DFT results

Q: What does DFT (PBEsol) give for Heusler Cu2TiAl (geometry optimized at the r²SCAN level)?
A: The ballistic conductance per area (across the (001) plane) is 0.609 ×10¹⁵ S/m², the ballistic conductance per area (across the (110) plane) is 0.649 ×10¹⁵ S/m² and the ballistic conductance per area (across the (111) plane) is 0.692 ×10¹⁵ S/m².

Q: What does HSE06 hybrid DFT give for oxygen interstitial close to the amorphous HfO2/amorphous In3GaZn2O8 interface (1.8 Å into the amorphous In3GaZn2O8 from interface 1, bonded to 1 Hf + 1 In + 1 O at charge +2, bonded to 2 Hf + 1 Zn at charge -2) (remark: one site in one model; the glass itself may hold the carrier; its depth differs with its charge; this method missed its lab check)?
A: The transition level above valence band of amorphous In3GaZn2O8 (+1/0) is 0.26 eV, the transition level below conduction band of amorphous In3GaZn2O8 (+1/0) is 2.01 eV, the transition level above valence band of amorphous HfO2 (+1/0) is 0.60 eV, the transition level below conduction band of amorphous HfO2 (+1/0) is 4.96 eV, the transition level above valence band of amorphous In3GaZn2O8 (0/-2) is 1.63 eV and the transition level below conduction band of amorphous In3GaZn2O8 (0/-2) is 0.64 eV.

Q: What does LAK on r²SCAN geometries give for an In atom (bonded to 5 O; 3.94 Å from the defect) at an O vacancy holding one H (charge +1; as H on metal; the missing O was bonded to 1 Ga and 2 Zn; nearest metals Ga at 1.7 Å, Zn at 1.8 Å, Zn at 2.4 Å, Zn at 3.3 Å and Zn at 3.4 Å) in amorphous InGaZnO4 of low density (5.53 g/cm³) (remark: such values missed their lab check, which had only other elements; a learned potential made the glass)?
A: The quadrupole coupling C_Q of ¹¹⁵In is 112 MHz.

Q: What does r²SCAN+rVV10//rev-vdW-DF2 give for the elementary step N(CH3)3* → CH3N(CH2)CH3* + H* on the Ni-terminated (100) surface of δ-Ni2Si (axes b < a < c) (remark: the same calculation in rev-vdW-DF2 missed its lab check)?
A: The activation barrier from the adsorbed reactant is 1.06 eV and the energy of the transition state relative to the gas-phase reactant is -0.64 eV.

Q: What does PBEsol + defect scattering theory give for off-center H on Ru's site in Ru [P63/mmc]?
A: The residual resistivity in the dilute limit (averaged over directions) is 7.07 μΩ cm per at.%.

Task: estimate the rev-vdW-DF2 result for the elementary step CH2NCH* → CHNCH* + H* at the Al/Co-terminated (110) surface of CoAl.
Answer: C-H distance in the transition state (breaking bond) 1.61 Å, magnitude of the transition state's imaginary frequency (rigid slab) 786 cm-1, net Bader charge on the adsorbate in the transition state -1.05 e and zero-point correction to the forward barrier -0.19 eV

Task: estimate the r2SCAN meta-GGA result for 1/2[1-10](110) slip in PbTe [No. 225] (remark: not checked against measurements; the crystal is soft or unstable, so it depends on the cell's height).
Answer: unstable stacking fault energy (relaxed only along the normal) 319 mJ/m², fraction of the slip at the energy's maximum (relaxed only along the normal) 0.5 and greatest restoring stress (relaxed only along the normal) 3.02 GPa

Q: What does r²SCAN+rVV10 give for CH4/GaN(10-10), clean surface (molecular adsorbate, areal density 1.01 nm⁻²)?
A: The net Bader charge on the adsorbate is 0.00 e and the vacuum level shift on adsorption is -0.30 eV.

Q: What does PBEsol ΔSCF on r²SCAN+rVV10 geometries give for a C atom (bonded to H and 2 C, and to Ti of the surface) of intact adsorbed pyridine on bare (001) surface of C54-TiSi2 (at a coverage of 0.64/nm²) (remark: its lab check passed, but had no case like this; the thin slab distorts; the surface is metastable, as it has a lower form)?
A: The core-level C 1s binding energy (from the Fermi level, calibrated to one measured line) is 284.08 eV.

Q: What does rev-vdW-DF2 give for RuO3(OH)(a) → RuO4(a) + H(a) on the (110) face of CsCl-prototype RuSi terminated by both Ru and Si (remark: this method missed its lab check)?
A: The activation barrier from the adsorbed reactant is 1.38 eV.

Q: What does r²SCAN+rVV10 give for an isolated slab with 12 metal-atom layers built from bulk antipolar Pbca Hf0.5Zr0.5O2 in the (210) orientation (clean slab, Hf and Zr on alternating planes, indexed to a 10.0 × 5.2 × 5.1 Å bulk cell) (remark: not checked against measurements)?
A: The mean bond length in cation layer 1 (counted from the face with the higher vacuum level) is 2.069 Å, the mean bond length in cation layer 2 (counted from the face with the higher vacuum level) is 2.136 Å, the mean bond length in cation layer 3 (counted from the face with the higher vacuum level) is 2.137 Å, the mean bond length in cation layer 4 (counted from the face with the higher vacuum level) is 2.141 Å, the mean bond length in cation layer 5 (counted from the face with the higher vacuum level) is 2.142 Å and the mean bond length in cation layer 6 (counted from the face with the higher vacuum level) is 2.141 Å.

Q: What does CCSD(T)//PBE0-D3(BJ) give for the gas-phase reaction Cu(hfac)(vtms) + NH3 → Cu(NH2)(vtms) + Hhfac (hfac: hexafluoroacetylacetonato, vtms: vinyltrimethylsilane) (remark: not checked against measurements)?
A: The reaction enthalpy at 298 K is 151.9 kJ/mol.

Task: estimate the ωB97M-V/C-PCM//B3LYP-D4 result for the aqueous cleavage of the Ge-Si bond of Ge(SiH3)(OH)2-SiH3 (a cluster model of SiGe) by two HF (3 further explicit waters, etchant at 1 mol/L, its parts already together, direct path with no adduct) (remark: this method missed its lab check; the change with temperature is unreliable; ωB97M-V's barriers for Ge and SiGe are far above those from measured etch rates).
Answer: log10 of the Eyring rate per bond in s⁻¹ (80 °C, 1 mol/L of preassociated etchant) -12.8

Q: What does ωB97M-V//ωB97X-D3(BJ) give for the dissociation of an isolated Al(SiCl3)Cl2 molecule into Al(SiCl3)Cl and Cl⁻ upon capture of a free electron (remark: not checked against measurements)?
A: The thermochemical threshold energy at 0 K is 1.38 eV.

Q: What does r2SCAN meta-GGA give for C [No. 227] (under (111)[1-10] shear, all other stress components relaxed)?
A: The true shear stress (at 21% shear strain) is 94.4 GPa, the true shear stress (at 24.5% shear strain) is 102.9 GPa, the true shear stress (at 28% shear strain) is 108.4 GPa, the true shear stress (at 29% shear strain) is 108.8 GPa, the true shear stress (at 29.8% shear strain) is 108.8 GPa and the true shear stress (at 30.6% shear strain) is 106.9 GPa.

Q: What does r²SCAN + defect scattering theory give for an Al antisite on the Lu site in Al2Lu [No. 227] (remark: not checked against measurements)?
A: The residual resistivity in the dilute limit is 20.4 μΩ cm per at.%.